First-principles data

reaction Ti(C6H6)2* → Ti(cyclo[CCHCHCHCHCH])(C6H6)* + H* on Si-terminated TiSi(210) (axes b < c < a) by harmonic transition-state theory on optB88-vdW//rev-vdW-DF2 (remark: the same calculation in rev-vdW-DF2 missed its lab check on barriers) -> log10 of the rate constant of the forward reaction in s⁻¹ at 200 °C 8.6, log10 of the rate constant of the forward reaction in s⁻¹ at 300 °C 9.1, log10 of the rate constant of the forward reaction in s⁻¹ at 400 °C 9.4, log10 of the reverse rate constant in s⁻¹ at 300 °C, per site at unit coverages 5.8, log10 γ at 300 °C, γ = reaction probability per gas-surface collision 0.0